Calculated properties

Cl substituting for O next to interstitial H in m-ZrO$_2$ (charge +1, spin 1/2, on the O site with 3 Zr at a mean 2.09 Å, about C1 symmetry, nucleus: Zr with 6 O at 2.11 to 2.27 Å and 1 Cl at 2.44 Å, with the most spin) was studied in PBEsol on HSE06 geometries (remark: hardly checked against measurements for such a metal; this charge is never the stable one; much of the isotropic part may be the PAW potential's error; the isotropic part is numerically unsure by about 3 MHz; the orbital term is left out, and may be large; the isotropic part lacks core polarization), where its isotropic hyperfine parameter a for zirconium-91 equals 50.7 MHz.
N substituting for O next to N substituting for O in HfZrO$_4$ (Pc, no. 7) (polar orthorhombic phase, Hf and Zr in alternate (001) planes, charge +3, spin 1/2, on the O site with 2 Hf and 1 Zr at a mean 2.11 Å and the O site with 2 Hf and 2 Zr at a mean 2.19 Å, about C1 symmetry, nucleus: Zr with 5 O at 1.97 to 2.20 Å and 2 N at 2.26 to 2.42 Å, 2.42 Å from the atom with the most spin) was studied in HSE06 (remark: the isotropic part is numerically unsure by about 3 MHz; the isotropic part lacks core polarization), where its isotropic hyperfine parameter a for zirconium-91 equals 18.7 MHz.